Simulation summary

LaNi4Ge2 (I4/mcm) was studied in MACE-MPA-0 (machine-learned potential), where its compression modulus equals 125 GPa. Within DFT-PBEsol, tetragonal Al1 Fe5 Si4 (P4/mmm, #123) is found to have a compression modulus of 243 GPa. Within DFT-PBEsol, Ca2ZnNAs (P4/mmm) is found to have a compression modulus of 77 GPa. Within DFT-PBEsol, tetragonal Al2 Cu4 Sc1 Ti1 (I4_1/amd, #141) is found to have a compression modulus of 133 GPa. monoclinic Co3 Fe1 Mn1 Ni2 Pt1 (P2/m, #10) was studied in DFT-PBEsol (remark: doubtful: it relaxed to a cell whose proportions differ from the given one's by over 8%), where its compression modulus equals 195 GPa. Within MACE-MPA-0 (machine-learned potential), triclinic Cu1 Fe3 Ni2 Pd1 (P1, #1) is found to have a compression modulus of 164 GPa. Within DFT-PBEsol, orthorhombic Ag1 Co2 Nb1 Ni2 (Imm2, #44) is found to have a compression modulus of 222 GPa. hexagonal Fe2 Ge1 (P-62m, #189) was studied in DFT-PBEsol, where its compression modulus equals 181 GPa. Ti2PdCu2 (P4/nmm) was studied in PET-MAD-S 1.6 (machine-learned potential), where its compression modulus equals 138 GPa. SrBiO3 (R-3) was studied in DFT-r2SCAN, where its compression modulus equals 114 GPa. Within DFT-PBEsol, monoclinic ordered ScZrSe1.5S1.5 (Pm, #6) is found to have a compression modulus of 46 GPa. Within PET-OMat-S (machine-learned potential), Ti2MoFe (P4/mmm) is found to have a compression modulus of 174 GPa. Within PET-OMAD-S (machine-learned potential), trigonal N6 S2 Te1 Zr6 (P-31m, #162) is found to have a compression modulus of 156 GPa. rhombohedral Bi1 Ca2 S1 (R-3m, #166) was studied in PET-OMat-S (machine-learned potential), where its compression modulus equals 42 GPa. HgGa2Po4 (I-42m) was studied in PET-MAD-S 1.6 (machine-learned potential), where its compression modulus equals 31 GPa. rhombohedral Hf2 Ni1 Pt1 Si2 (R3m, #160) was studied in DFT-PBEsol, where its compression modulus equals 168 GPa. tetragonal Ga1 Ni7 P2 (I4/mmm, #139) was studied in MACE-MPA-0 (machine-learned potential), where its compression modulus equals 183 GPa. VIrAl2 (Fm-3m) was studied in MACE-MPA-0 (machine-learned potential), where its compression modulus equals 165 GPa. Within DFT-PBEsol, orthorhombic Au2 Nb1 Ta1 Zr1 (Cmcm, #63) is found to have a compression modulus of 178 GPa. orthorhombic Ba1 Pd1 Sr3 (Cmc2_1, #36) was studied in DFT-PBEsol, where its compression modulus equals 15 GPa. orthorhombic Fe5 Ge3 Ru1 Ti3 (Imm2, #44) was studied in DFT-HSE06, where its compression modulus equals 243 GPa. monoclinic Ba3 Bi2 In2 Sb2 (Cm, #8) was studied in MACE-MPA-0 (machine-learned potential), where its compression modulus equals 24 GPa. orthorhombic Al2 S4 Sr1 (Cccm, #66) was studied in PET-MAD-S 1.6 (machine-learned potential), where its compression modulus equals 41 GPa. rhombohedral Al3 Pt1 Ru4 Ti2 (R3m, #160) was studied in PET-OMat-S (machine-learned potential), where its compression modulus equals 204 GPa. Within DFT-PBEsol, tetragonal N1 Sc2 Sn1 Ti1 (P4/mmm, #123) is found to have a compression modulus of 130 GPa. rhombohedral K8 Na3 Tl13 (R-3m, #166) was studied in PET-OMat-S (machine-learned potential), where its compression modulus equals 16 GPa. rhombohedral C2 N2 Ta1 Zr3 (R-3m, #166) was studied in DFT-PBEsol, where its compression modulus equals 278 GPa. CaRh3Ge2 (P6/mmm) was studied in DFT-PBEsol, where its compression modulus equals 155 GPa. Within DFT-r2SCAN, tetragonal Ca1 In1 Mg2 O1 (P4/mmm, #123) is found to have a compression modulus of 65 GPa. In4Se3S (P3m1) was studied in vdW-DF-C09, where its compression modulus equals 33 GPa. Nb2WTiO8 (Cmmm) was studied in PET-OMAD-S (machine-learned potential), where its compression modulus equals 244 GPa. Within MACE-MPA-0 (machine-learned potential), orthorhombic Cr1 Pd5 Ru3 (Imm2, #44) is found to have a compression modulus of 179 GPa.